{"formula": "ZB GaAs", "case": "nearest-neighbor H_i–Ga_As pair, net spin 1 μB at charge 0 and 0 μB at charge -1", "xc": "HISS", "remark": "from an extrapolated curve; such barriers missed their lab check, and real ones can be far lower", "classical capture barrier from the configuration-coordinate curves (hole capture at charge -1) [eV]": 0.19}
{"formula": "Cl abstraction by adsorbed Al(N(CH3)2)3 from CuCl* to form Al(N(CH3)2)3Cl* and Cu* over θ phase CuAl2(101) terminated by Al and Cu", "xc": "r²SCAN+rVV10//rev-vdW-DF2", "remark": "this method puts whole depositions too far uphill; the surface itself rearranges", "reaction energy (each species adsorbed separately) [eV]": -0.08}
{"formula": "wurtzite AlN", "sg": "No. 186", "case": "point defect Al_i, net spin 1 μB at charge 0 and 0 μB at charge -1, in a metastable form at charge -1", "xc": "DD-r²SCAN", "remark": "such values missed their lab check", "vertical photoionization energy (electron release from charge -1) [eV]": 1.61, "vertical emission energy if radiative (hole capture at charge -1) [eV]": 5.03}
{"formula": "the second transition state in the aqueous cleavage of the Si-O bond of Si((CH2)3NH2)(OH)2-OSiH3 (a cluster model of a low-k film or a silane's monolayer) by H3PO4", "case": "3 further explicit waters, etchant at 1 mol/L, associative path; at this point: Si-O breaks and H transfer", "xc": "ωB97M-V/SMD//B3LYP-D4", "Si-O Wiberg bond order (bond to the leaving group)": 0.39, "intrinsic atomic orbital charge on the central Si [e]": 1.76, "intrinsic atomic orbital charge on the leaving O [e]": -0.93}
{"formula": "the reaction CHC* → CH* + C* on Ir(111) precovered with 5.8 N per nm²", "case": "1.03 nm² cell", "xc": "r²SCAN+rVV10//rev-vdW-DF2", "remark": "the same calculation in rev-vdW-DF2 missed its lab check on clean surfaces' barriers", "reverse activation barrier from the separately adsorbed products [eV]": 1.40}
{"formula": "cubic Ni3Si", "sg": "No. 221", "case": "Br_i diffusion, at rest Br takes a site of Si and pushes that atom out", "xc": "RPBE + harmonic transition-state theory on rescaled r²SCAN geometries and vibrations", "remark": "not checked against measurements; the small cell strains the interstitial, raising its energy; the small cell strains the saddle, raising its energy; one saddle of the network is mostly a move of host atoms, with an assumed prefactor; most of the impurity would be trapped at vacancies, so a measured diffusivity would be lower; reaching this path from the most stable site may cost more", "log10 of the diffusivity in m²/s (100 °C)": -14.9, "log10 of the diffusivity in m²/s (400 °C)": -11.8, "log10 of the diffusivity in m²/s (800 °C)": -10.4, "activation energy of diffusion (Arrhenius slope at 400 °C) [eV]": 0.51, "log10 of the diffusion prefactor D0 in m²/s (400 °C)": -8.0}
{"formula": "Ge:V (Fd-3m, [V] = 6.8×10²⁰ cm⁻³, 1.56% of Ge sites)", "case": "periodic array of neutral dopants, at the undoped r2SCAN lattice, no spin-orbit coupling, conduction band edge taken at L", "xc": "TASK on r²SCAN geometries", "remark": "the same calculation in HSE06 missed its lab check", "rise of the absorption edge (undoped host with as many holes in jellium) [eV]": 0.668, "optical effective mass (undoped host with as many holes in jellium) [m_e]": 0.268, "unscreened plasma energy (undoped host with as many holes in jellium) [eV]": 1.87}
{"formula": "a-GaZnO (Ga:Zn = 2:1)", "case": "O atom (bonded to 2 Ga and 1 Zn at 1.82 to 1.98 Å) (the higher in coupling of 2 such), defect-free, quenched sample 8", "xc": "r²SCAN with semicore states", "remark": "such values missed their lab check; a learned potential made the glass", "quadrupole coupling C_Q of ¹⁷O [MHz]": 6.00}
{"formula": "a-InZnO (In:Zn = 5:1)", "case": "In atom (bonded to 6 O; 3.49 Å from the defect) at an O vacancy (charge 0; the missing O was bonded to 3 In and 1 Zn; nearest metals In at 2.0 Å, In at 2.2 Å, In at 2.5 Å, Zn at 3.3 Å and In at 3.5 Å)", "xc": "r2SCAN", "remark": "not checked against measurements; a learned potential made the glass; it may ionize in a larger cell; with the core hole its sign may differ", "initial-state In 1s binding-energy shift (relative to its element's mean in the defect-free film) [eV]": 0.20, "initial-state In 1s binding-energy shift (relative to the same atom without the defect) [eV]": 0.03}
{"formula": "F-terminated m-HfO2(-111) (18.3 F nm⁻²)", "case": "reaction Hf(PEt3)2* + 4 F* → Hf vacancy + HfF4(PEt3)2(g) at a top Hf atom (originally bonded to 6 F; already out on the surface, 6.3 Å from its lattice site), in a rebuilt form of the surface, 1.31 nm² cell", "xc": "ωB97M-V//r²SCAN+rVV10", "remark": "not checked against measurements; crowded by its periodic images; the surface has many rebuilt forms, and lower ones may exist; the surface is metastable, as it has a lower form", "desorption energy of the etch product [eV]": 4.37}
{"formula": "interstitial H at the coincident interface between θ-phase CuAl2(001) with Al termination and WC-prototype TaN(0001) with Ta termination", "case": "one solute atom per 1.08 nm², matched at 3:15 surface cells, rotated by 15°, TaN strained by 0.1% and -3.7%", "xc": "r2SCAN", "remark": "this method missed its lab check; an idealized interface, with no sites tried inside the TaN; the host has moments that may be an artifact; the conductor would break within itself first; the fracture surfaces are metastable", "Rice-Wang change in the work of separation per solute atom (negative if embrittling) (solute on the TaN fracture surface) [eV]": -1.46, "change in the work of separation per area (solute on the TaN fracture surface) [J/m²]": -0.22}
{"formula": "hydroxylated wurtzite ZnO(0001), with 5.6 bridging OH per nm²", "case": "N atom (in H3N2; bonded to H and N, and to 2 Zn of the surface) of the adsorbed product of the step OH* + N2H4 → NHNH2* + H2O, coverage 0.92 per nm²", "xc": "HSE06 ΔSCF on r²SCAN+rVV10 geometries", "remark": "the slab has an unscreened polarization field; the slab's own field lowers the top's lines by roughly 0.2 eV against the substrate's; the product may have lower forms", "core-level N 1s binding energy (from the vacuum level of the adsorbate-free surface, calibrated to one measured line) [eV]": 402.13}